First-principles data

DFT (r2SCAN) predicts that the W atom at the Cu/Ta2N coincidence interface with Cu(111) parallel to Ta-terminated trigonal Ta2N(0001) (one impurity atom per 0.72 nm², near-coincidence match of 13:9 surface cells, in-plane rotation 13.9°, misfit accommodated by straining Ta2N -1.2% and -1.2%) (remark: not checked against measurements; an idealized interface, with no sites tried inside the Ta2N; the conductor would break within itself first) has a free-surface segregation energy from a substitutional site in bulk Cu (negative if bound) (solute on the Cu fracture surface) of -0.19 eV.

r²SCAN+rVV10 predicts that the band of the Si-O stretch of O bonded to Hf and Si (mixed with the Hf-O stretch of O bonded to Hf and Si; one mode per cell) at the reacting site after the step O-HfCl3* + H2O2 → O-HfCl2(OOH)* + HCl (earlier: HfCl4 binds at O-H and loses Cl as HCl) on hydroxylated α-cristobalite SiO2(101) (single silanols, 4.9 OH/nm²) (lateral cell size 1.6 nm²) (remark: the product may have lower forms) has a mean length of the stretching bonds of 1.620 Å, a Cartesian force constant between the bond's two atoms (along the bond) of 24.0 eV/Å² and a share of the named motion in the band of 55 %.